Computed values

Within PBEsol, CuTlO2 (R-3m) (at 6 GPa) is found to have a magnetization M of 0.00 μB/atom.
Within PBE, PdNiCuAg (Cm) is found to have a magnetization M of 0.11 μB/atom.
Within GW (G₀W₀@PBE), potassium hydrogen fluoride (I4/mcm) (+2.4% biaxial strain in the (110) plane) is found to have a computed energy band gap of 11.33 eV.
rock-salt CdTe (Fm-3m) (+0.5% biaxial strain in the (001) plane) was studied in LDA (remark: doubtful), where its DOS at the Fermi level equals 0.514 states/eV per atom.
ordered Sn0.5Ge2.5N4 (R-3m) (-1.6% biaxial strain in the (11-20) plane) was studied in PBEsol, where its atomic volume equals 10.3 Å³ per atom.
ordered Ta0.5Nb0.5P (Cm) was studied in PET-OMat-S (machine-learned potential), where its bulk modulus B0 equals 197 GPa.
Within PBE+D3(BJ), ordered Hf0.5Zr0.5S0.5Se1.5 (P3m1) is found to have a cell length a of 3.701 Å, a unit-cell parameter c of 11.96 Å, a ρ of 6.308 g/cm3, a mean NN distance of 2.632 Å, a shortest Hf–neighbor distance in the first coordination shell of 2.663 Å and a distance from Hf to its farthest first-shell neighbor of 2.663 Å.
Within SCC-DFTB (tight binding), R8 elemental silicon (+2% biaxial strain in the (0001) plane, other dimensions held) (remark: without LO-TO splitting) is found to have a top zone-centre optical mode of 464 cm-1. As measured, unstrained Si (Fd-3m) has a highest zone-centre phonon of 520 cm⁻¹ (Raman scattering).
Nb2CN (R-3m) (+1.6% uniaxial strain along [0001]) was studied in PET-MAD-S 1.6 (machine-learned potential), where its atomic volume equals 11.2 Å³ per atom.
defect chalcopyrite CdAl2Te4 was studied in PBE, where its atomic volume equals 33.7 Å³ per atom.
PtNi4 (R-3m) (+2% biaxial strain in the (0001) plane) was studied in rVV10, where its density of electronic states g(E) within roughly 0.2 eV on either side of the Fermi level equals 1.638 states/eV per atom, its spin polarization near the Fermi level equals -76.79 % and its max. atomic spin moment ms equals 0.751 μ_B.
Within PBE, aluminium arsenide (-2% biaxial strain in the (001) plane) is found to have a minimum optical phonon frequency ω_min at the Γ point (imaginary modes negative) of 353.4 cm-1.